Calculations on the potassium rubidium beryllium phosphide KRb₃BeP₂ in R3m, rhombohedral with r²SCAN yield a ΔEf of -0.5 eV per atom.
With r²SCAN, we obtain for NaLiSc2Te4 in I-4 an effective mass of electrons of 1.57 m0.
With HSE, we obtain for CoNiW2Sb4 in P-3m1 a second-order elastic constant C33 of 255.3 GPa, a second-order elastic constant C44 of 129.3 GPa, a Hill-averaged Poisson ratio of 0.276, a vL (polycrystal) of 4.868 km s⁻¹, a speed of sound (shear waves, polycrystal) of 2.708 km s⁻¹ and an elastic-constant Debye temperature TD of 341.7 K.
With r²SCAN, we obtain for Sc₄PdNi₂Cu intermetallic in R3̄m, rhombohedral (-0.5% (101̄0) biaxial strain) an electronic DOS in a window of about ±0.2 eV centered on the Fermi energy of 0.618 states/eV per atom, an energy relative to the unstrained structure of 0.451 meV per atom and a direction-averaged in-plane stress σip (positive for tension) of -0.920 GPa.